Simulation summary

Formula, Symmetry, Case, Functional, Result
InGaSSe, -, "sheet, -0.75% biaxial strain in its plane", PBEsol, reciprocal of the direction-averaged inverse hole effective mass 0.747 m0; strain energy per atom 0.992 meV/atom; mean normal membrane stress (tension positive) -0.328 N/m
Al1 La2 O6 Y1, R-3, -, MS2, reciprocal of the direction-averaged inverse hole effective mass 1.473 m0